{"compound": "Sc₈As₃Te₄S", "space_group": "R3̄m", "system": "neutral tellurium-on-arsenic antisite defect, 32-atom supercell", "method": "HSE03", "density of states within about 0.4 eV of the Fermi energy [states/eV per atom]": 0.401}
{"compound": "lithium aluminum disulfide", "space_group": "I4̄2d", "method": "r²SCAN", "CBM effective mass [m_0]": 0.42}
{"compound": "Sc₄AlAs₃Se₃", "space_group": "Pmm2", "method": "PET-OMat-S (machine-learned potential)", "K0 [GPa]": 30}
{"compound": "ScAlNb₂O₈", "space_group": "Cm", "system": "neutral oxygen vacancy (site 3 of 8), 36-atom supercell", "method": "TASK", "total magnetization of the cell [Bohr magnetons]": 0.000, "maximum local spin moment [Bohr magnetons]": 0.047}
{"compound": "Y7RuI12", "space_group": "R-3", "system": "Br substituting for I (site 1 of 2), 1 in 24", "method": "r²SCAN", "remark": "doubtful: the cell may not be fully relaxed", "energy of substitution [eV]": -0.6}
{"compound": "Bi₃Se₃O(0001) surface", "space_group": "P6₃/m", "system": "9.0-Å-thick slab", "method": "r²SCAN", "density of states within about 0.2 eV of the Fermi energy [states/eV per atom]": 0.278}
{"compound": "PtAl₃(110) surface", "space_group": "Pnma", "system": "7.6-Å-thick slab", "method": "DFT-LDA", "WF [eV]": 4.4}
{"compound": "Pb₂SnSe₂Te", "space_group": "P3̄m1", "system": "chlorine on the tellurium site, 1 out of 4", "method": "HSE", "energy of substitution [eV]": -0.3}
{"compound": "In₃N₂As", "space_group": "Cm", "system": "neutral indium vacancy (site 6 of 6), 36 atoms per supercell, pure elements as reference", "method": "r²SCAN+D4", "remark": "doubtful: it includes the strain energy of another functional's geometry", "formation energy E_f [eV]": 2.3}
{"compound": "SrIrCoO₆(112̄0) surface", "space_group": "P312", "system": "5.1-Å-thick slab", "method": "DFT-LDA", "remark": "doubtful: it includes the strain energy of another functional's geometry", "surface energy γ [J m-2]": 1.1}
{"compound": "TiCo₅Al₄", "space_group": "P4/mmm", "method": "MACE-MPA-0 (machine-learned potential)", "V/N [Å3/atom]": 12}
{"compound": "Ti5Sb3", "space_group": "I4/mcm", "system": "(101) surface, 7.2 Å film", "method": "DFT-LDA", "WF [eV]": 3.9}
{"compound": "AgCu₈Se₆", "space_group": "R3̄", "system": "neutral copper vacancy (7-fold site), 30-atom supercell", "method": "rev-vdW-DF2", "density of states within about 0.4 eV of the Fermi energy [states/eV per atom]": 0.600}
{"compound": "Pd₃AgCu₄In₄", "space_group": "P3m1", "method": "GGA-PBEsol", "formation enthalpy [eV per atom]": -0.2}
{"compound": "pyrochlore gadolinium titanate", "system": "scandium on the titanium site, 1 out of 8", "method": "GGA-PBEsol", "lattice parameter a [angstrom]": 10.16, "doped-site bond distance d_avg, averaged over the 6 nearest neighbours [angstrom]": 2.077, "ΔV/V (per-atom volumes) [%]": 0.953}
{"compound": "Mg4La4BiSb3O2", "space_group": "Amm2", "method": "DFT-LDA", "remark": "doubtful: it includes the strain energy of another functional's geometry", "formation enthalpy [eV per atom]": -1.4}
{"compound": "K₂Mo₃As₃", "space_group": "P6̄m2", "system": "germanium on the arsenic site (site 1 of 2), 1 out of 12", "method": "MACE-MPA-0 (machine-learned potential)", "energy of substitution [eV]": 1.0}
{"compound": "OsO2Cl2", "system": "sheet", "method": "r²SCAN", "lattice parameter a [angstrom]": 3.694, "vertical height h between the lowest and highest atoms [angstrom]": 4.641}
{"compound": "LaTa₂Ir₂", "space_group": "I4/mmm", "system": "neutral lanthanum vacancy, 25-atom supercell", "method": "r²SCAN", "density of states within about 0.4 eV of the Fermi energy [states/eV per atom]": 0.602}
{"compound": "Nb₂CSi", "space_group": "P6₃/mmc", "method": "r²SCAN+D3(BJ)+SOC", "density of states within about 0.2 eV of the Fermi energy [states/eV per atom]": 0.324}
{"compound": "Cr₃Mn₄(101) surface", "space_group": "I4/mmm", "system": "8.2-Å-thick slab", "method": "DFT-LDA", "remark": "doubtful: it includes the strain energy of another functional's geometry", "surface energy γ [J m-2]": 3.8}
{"compound": "Ta₄Nb₅Rh(101) surface", "space_group": "P4/mmm", "system": "9.6-Å-thick slab", "method": "HISS", "density of states within about 0.2 eV of the Fermi energy [states/eV per atom]": 0.634}
{"compound": "Ge₂SeTe", "space_group": "Pmc2₁", "system": "nanosheet, 2-layer-thick film", "method": "GW (G0W0 from r²SCAN)", "remark": "doubtful: the cells may differ in a second way, such as a distortion that only some of them made, so their differences needn't come from the stated change", "calculated energy gap [eV]": 0.9}
{"compound": "TiZn(101) surface", "space_group": "P4/mmm", "system": "13.5-Å-thick slab", "method": "PET-MAD-S 1.6 (machine-learned potential)", "surface energy γ [J m-2]": 1.9}
{"compound": "SrSnO3", "space_group": "C2221", "system": "Cl substituting for O (site 1 of 4), 1 in 24", "method": "GGA-PBEsol", "energy of substitution [eV]": 3.0}
{"compound": "Co₃Ni₅", "space_group": "Pmm2", "system": "neutral cobalt-on-nickel antisite defect (site 4 of 5), 32-atom supercell", "method": "GGA-PBEsol", "density of states within about 0.4 eV of the Fermi energy [states/eV per atom]": 1.186, "spin polarisation in the vicinity of the Fermi level [%]": -65.30, "total magnetization of the cell [Bohr magnetons]": 33.67, "maximum local spin moment [Bohr magnetons]": 1.726}
{"compound": "PdSe₆I₂", "space_group": "P1̄", "system": "nanosheet, 3-layer-thick film", "method": "r²SCAN+D3(BJ)", "ionization energy [eV]": 5.7}
{"compound": "ZrVRh6", "space_group": "P4/mmm", "system": "W substituting for V, 1 in 4", "method": "r²SCAN", "lattice parameter a [angstrom]": 3.856, "cell length c [angstrom]": 7.741, "doped-site bond distance d_avg, averaged over the 12 nearest neighbours [angstrom]": 2.687, "ΔV/V (per-atom volumes) [%]": 0.563}
{"compound": "AuNiSb", "space_group": "F-43m", "system": "(110) surface, 8.5 Å film", "method": "r²SCAN", "mean nearest-neighbor separation [angstrom]": 2.561, "slab thickness between the outermost nuclei [angstrom]": 6.449, "shortest interatomic distance [angstrom]": 2.547}
{"compound": "scheelite-type BaWO4", "space_group": "I41/a", "system": "(001) surface, 6.3 Å film", "method": "GGA-PBEsol", "surface energy γ [J m-2]": 0.4}
{"compound": "CrPt₇", "space_group": "Fm3̄m", "system": "iron on the chromium site, 1 out of 4", "method": "r²SCAN+rVV10", "density of states within about 0.4 eV of the Fermi energy [states/eV per atom]": 1.201, "spin polarisation in the vicinity of the Fermi level [%]": 13.58, "total magnetization of the cell [Bohr magnetons]": 19.1, "maximum local spin moment [Bohr magnetons]": 3.668}
{"compound": "Co2AsTe2", "system": "Al substituting for As in a sheet, 1 in 7", "method": "r²SCAN+SOC", "remark": "doubtful", "WF [eV]": 4.9}